When Co substituting for Zr in Zr2Si (I4/mcm) (1 in 16) is calculated with DFT (PBEsol), the substitution energy is 2.20 eV. We ran HSE06 hybrid DFT on Ti substituting for Ge in thortveitite-type scandium pyrogermanate (C2/m) (substitution level 1/6) and found that its substitution energy is -4.43 eV. We ran MACE-MPA-0 (machine-learned potential) on Mg substituting for Nb in cubic Laves phase NbCr₂ (substitution level 1/8) and found that its substitution energy is 0.94 eV. When Rh substituting for S (site 1 of 3) in monoclinic V₅S₈ (pentavanadium octasulfide) (C2/m) (substitution level 1/16) is calculated with SevenNet-l3i5 (machine-learned potential), the substitution energy is 2.08 eV. We ran BLYP on Au substituting for Mg in tetragonal MgLaSn₂ (I4̄2m) (substitution level 1/8) (remark: doubtful: it includes the strain energy of another functional's geometry) and found that its substitution energy is 0.12 eV. When Sn substituting for In (4-fold site) in orthorhombic Ba₂Mg₄In₃Ga (C222) (substitution level 1/9) is calculated with HSE06 hybrid DFT, the substitution energy is -0.42 eV. When Fe substituting for Co in tetragonal CaCo₂SiP (I4mm) (substitution level 1/10) is calculated with HSE06 hybrid DFT (remark: doubtful: it includes the strain energy of another functional's geometry), the substitution energy is 0.83 eV. We ran DFT (PBEsol) on Hg substituting for In in orthorhombic In₂AlN₂As (Imm2) (substitution level 1/10) and found that its substitution energy is 1.62 eV. When Ag substituting for Mg (site 2 of 5) in hexagonal Mg₁₅Sb (P6̄m2) (substitution level 1/45) is calculated with optB88-vdW (remark: doubtful: it includes the strain energy of another functional's geometry), the substitution energy is -0.42 eV. We ran MACE-MPA-0 (machine-learned potential) on Bi substituting for Sn (site 2 of 3) in rhombohedral Sn₃GeSi₆ (R3m) (substitution level 1/12) and found that its substitution energy is 0.78 eV. When B substituting for Si in tetragonal Ca₂GeSiN₄ (I4̄) (substitution level 1/4) is calculated with SevenNet-0 (machine-learned potential), the substitution energy is 1.92 eV. We ran DFT-LDA on Ge substituting for Al (next to 2 As and 2 P) in tetragonal Al₃PAs₂ (I4̄m2) (substitution level 1/15) (remark: doubtful: it includes the strain energy of another functional's geometry) and found that its substitution energy is 1.91 eV. We ran PET-OMAD-S (machine-learned potential) on Pd substituting for Pt in Cr3Si-type Mo₃Pt (substitution level 1/8) and found that its substitution energy is 0.72 eV. We ran r2SCAN meta-GGA on Mo substituting for Ti in tetragonal TiRu₃RhAl₃ (P4mm) (substitution level 1/4) (remark: doubtful) and found that its substitution energy is 2.05 eV. When Nb substituting for Sc in rock-salt scandium monoselenide (substitution level 1/16) is calculated with DFT (PBEsol) (remark: doubtful), the substitution energy is 2.64 eV. We ran HSE06 hybrid DFT on vanadium substituting for W in zeta-Fe2N-type tungsten semicarbide (substitution level 1/16) and found that its substitution energy is -1.22 eV.